formula	symmetry	case	method	remark	surface energy relative to the bulk and H2 molecules [J/m²]
ordered Si0.5Ge0.5(11-20)	P-3m1, #164	film thickness: 4.0 Å, termination: H	PBEsol	doubtful: it includes the strain energy of another functional's geometry	0.244
alpha-germanium(001)	-	film thickness: 7.1 Å, termination: H	SevenNet-l3i5 (machine-learned potential)	-	0.712